We ran LAK on r²SCAN geometries on an In atom (bonded to 5 O; 3.78 Å from the defect) at an O vacancy holding two H (charge 0; as two H on metals; the missing O was bonded to 1 In and 2 Ga; nearest metals Ga at 1.9 Å, Ga at 2.0 Å, In at 2.5 Å, In at 3.1 Å and In at 3.3 Å) in amorphous In-Ga oxide (In:Ga = 2:1) (remark: such values missed their lab check, which had only other elements; a learned potential made the glass) and found that its C_Q (e²qQ/h) of ¹¹⁵In is 298 MHz.